Q: What does DFT-PBEsol give for the band of the Si-O stretch of OH bonded to Si (mixed with the motion of the slab's own bonds; one mode per cell) at the reacting site after the step O-Hf(C5H5)(NMe2)2* → O-HfH(C5H5)(NMe2)* + MeN=CH2 (earlier: HfCp(NMe2)3 binds at O-H and loses NMe2 as HNMe2) on α-cristobalite SiO2(101) with 4.9 single silanols per nm² (1.6 nm² cell) (remark: not checked against measurements; the product may have lower forms)?
A: The infrared intensity (per cell, field normal to the surface) is 46 km/mol.

Task: estimate the rev-vdW-DF2 result for MeCHO adsorbed on bare Co(0001) (coverage 1.19 per nm², intact).
Answer: shortest bond from adsorbate C to surface Co 1.99 Å